DFT results

formula & space group & theory & bulk modulus K [GPa] \\
\hline
SrCa₂P₂ & #164 & SevenNet-l3i5 (machine-learned potential) & 39 \\